ZrTaNi4Te6 (space group Pm); PBEsol+DMFT; maximum dynamically screened moment of a d shell in the paramagnetic state 0.271 μ_B; instantaneous d-shell moment (maximum over sites) 1.014 μ_B; quasiparticle mass renormalization 1.391
Co2AuSn (space group P4/mmm), +2% biaxial strain in the (100) plane, other dimensions held; PBEsol+DMFT; maximum dynamically screened moment of a d shell in the paramagnetic state 0.724 μ_B; instantaneous d-shell moment (maximum over sites) 1.533 μ_B; quasiparticle mass renormalization 2.266
rhombohedral Ni3Ca2As (space group #166); PBEsol+DMFT; maximum dynamically screened moment of a d shell in the paramagnetic state 0.071 μ_B; instantaneous d-shell moment (maximum over sites) 0.940 μ_B; quasiparticle mass renormalization 1.261
orthorhombic In2RhCa (space group #63); PBEsol+DMFT; maximum dynamically screened moment of a d shell in the paramagnetic state 0.048 μ_B; instantaneous d-shell moment (maximum over sites) 1.075 μ_B; quasiparticle mass renormalization 1.040
tetragonal Au2Pt9Mn (space group #123), biaxial ε∥ = -0.75%, (100) plane; PBEsol+DMFT; maximum dynamically screened moment of a d shell in the paramagnetic state 4.005 μ_B; instantaneous d-shell moment (maximum over sites) 4.109 μ_B
tetragonal CrRuLaSi2 (space group #119); PBEsol+DMFT; maximum dynamically screened moment of a d shell in the paramagnetic state 2.420 μ_B; instantaneous d-shell moment (maximum over sites) 2.970 μ_B
orthorhombic Al4MoLa (space group #51), keeping the LaFeAl4 lattice; PBEsol+DMFT; maximum dynamically screened moment of a d shell in the paramagnetic state 0.367 μ_B; instantaneous d-shell moment (maximum over sites) 1.746 μ_B; quasiparticle mass renormalization 1.223
tetragonal CuFeAg2P2O8 (space group #81), uniaxially strained by +1.5% along [001]; PBEsol+DMFT; maximum dynamically screened moment of a d shell in the paramagnetic state 3.826 μ_B; instantaneous d-shell moment (maximum over sites) 3.851 μ_B
trigonal V2ZrSe4Te2 (space group #156); PBEsol+DMFT; maximum dynamically screened moment of a d shell in the paramagnetic state 1.205 μ_B; instantaneous d-shell moment (maximum over sites) 2.108 μ_B; quasiparticle mass renormalization 2.038
trigonal WTiS2Se2 (space group #164); PBEsol+DMFT; maximum dynamically screened moment of a d shell in the paramagnetic state 0.081 μ_B; instantaneous d-shell moment (maximum over sites) 1.484 μ_B; quasiparticle mass renormalization 1.087
CsCl-type RuTa, pressure: 3 GPa; PBEsol+DMFT; maximum dynamically screened moment of a d shell in the paramagnetic state 0.229 μ_B; instantaneous d-shell moment (maximum over sites) 1.514 μ_B; quasiparticle mass renormalization 1.179
rhombohedral TiIn2KCl6 (space group #146), uniaxially strained by -1% along [1-100]; PBEsol+DMFT; maximum dynamically screened moment of a d shell in the paramagnetic state 0.997 μ_B; instantaneous d-shell moment (maximum over sites) 1.392 μ_B
tetragonal PtRhLaSi2 (space group #129); PBEsol+DMFT; maximum dynamically screened moment of a d shell in the paramagnetic state 0.054 μ_B; instantaneous d-shell moment (maximum over sites) 1.193 μ_B; quasiparticle mass renormalization 1.038
orthorhombic Ru5Fe2Si (space group #55); PBEsol+DMFT (remark: not the ground state); maximum dynamically screened moment of a d shell in the paramagnetic state 1.880 μ_B; instantaneous d-shell moment (maximum over sites) 2.431 μ_B
Zr4VMo5Ir2 (space group Amm2), +1.2% shear strain between [100] and [001]; PBEsol+DMFT; maximum dynamically screened moment of a d shell in the paramagnetic state 0.211 μ_B; instantaneous d-shell moment (maximum over sites) 1.871 μ_B; quasiparticle mass renormalization 1.083
tetragonal Al3Mn (space group #136), biaxially strained by +1.6% in the (001) plane, cell otherwise fixed; PBEsol+DMFT; maximum dynamically screened moment of a d shell in the paramagnetic state 0.850 μ_B; instantaneous d-shell moment (maximum over sites) 2.040 μ_B; quasiparticle mass renormalization 1.935
tetragonal Ru4MoTi5 (space group #123); PBEsol+DMFT; maximum dynamically screened moment of a d shell in the paramagnetic state 0.185 μ_B; instantaneous d-shell moment (maximum over sites) 1.774 μ_B; quasiparticle mass renormalization 1.135
monoclinic Pb4Fe3 (space group #12); PBEsol+DMFT; maximum dynamically screened moment of a d shell in the paramagnetic state 2.199 μ_B; instantaneous d-shell moment (maximum over sites) 2.539 μ_B
trigonal Ag3Ir6Ru (space group #156); PBEsol+DMFT; maximum dynamically screened moment of a d shell in the paramagnetic state 0.121 μ_B; instantaneous d-shell moment (maximum over sites) 1.578 μ_B; quasiparticle mass renormalization 1.031
TiAu4Zn3 (space group Cmmm); PBEsol+DMFT; maximum dynamically screened moment of a d shell in the paramagnetic state 0.362 μ_B; instantaneous d-shell moment (maximum over sites) 1.687 μ_B; quasiparticle mass renormalization 1.223
orthorhombic FeMnGe (space group #59); PBEsol+DMFT; maximum dynamically screened moment of a d shell in the paramagnetic state 3.030 μ_B; instantaneous d-shell moment (maximum over sites) 3.301 μ_B
trigonal MnLiCs2I6 (space group #164); PBEsol+DMFT; maximum dynamically screened moment of a d shell in the paramagnetic state 4.418 μ_B; instantaneous d-shell moment (maximum over sites) 4.496 μ_B
rhombohedral Ni5Fe3 (space group #166), biaxial ε∥ = -1.6%, (0001) plane; PBEsol+DMFT; maximum dynamically screened moment of a d shell in the paramagnetic state 1.737 μ_B; instantaneous d-shell moment (maximum over sites) 2.338 μ_B
orthorhombic IrRuO4 (space group #65), uniaxially strained by +1% along [010]; PBEsol+DMFT; maximum dynamically screened moment of a d shell in the paramagnetic state 0.387 μ_B; instantaneous d-shell moment (maximum over sites) 1.515 μ_B; quasiparticle mass renormalization 1.276
tetragonal CrPbS2 (space group #129); PBEsol+DMFT; maximum dynamically screened moment of a d shell in the paramagnetic state 3.628 μ_B; instantaneous d-shell moment (maximum over sites) 3.789 μ_B
hexagonal SnAl2Mn (space group #194); PBEsol+DMFT; maximum dynamically screened moment of a d shell in the paramagnetic state 0.645 μ_B; instantaneous d-shell moment (maximum over sites) 2.042 μ_B; quasiparticle mass renormalization 1.530
triclinic Al2PtCo (space group #1); PBEsol+DMFT; maximum dynamically screened moment of a d shell in the paramagnetic state 0.441 μ_B; instantaneous d-shell moment (maximum over sites) 1.395 μ_B; quasiparticle mass renormalization 1.522
Fe5Sn (space group P-3m1); PBEsol+DMFT; maximum dynamically screened moment of a d shell in the paramagnetic state 2.278 μ_B; instantaneous d-shell moment (maximum over sites) 2.577 μ_B
tetragonal Co8Cr (space group #139); PBEsol+DMFT; maximum dynamically screened moment of a d shell in the paramagnetic state 0.473 μ_B; instantaneous d-shell moment (maximum over sites) 2.106 μ_B; quasiparticle mass renormalization 1.816
MnPt4Pd3 (space group I4/mmm); PBEsol+DMFT; maximum dynamically screened moment of a d shell in the paramagnetic state 3.962 μ_B; instantaneous d-shell moment (maximum over sites) 4.070 μ_B
tetragonal GaNiLu2 (space group #123); PBEsol+DMFT; maximum dynamically screened moment of a d shell in the paramagnetic state 0.085 μ_B; instantaneous d-shell moment (maximum over sites) 1.027 μ_B; quasiparticle mass renormalization 1.135
Fe2CrCSn (space group P4/mmm); PBEsol+DMFT; maximum dynamically screened moment of a d shell in the paramagnetic state 0.962 μ_B; instantaneous d-shell moment (maximum over sites) 2.107 μ_B; quasiparticle mass renormalization 2.444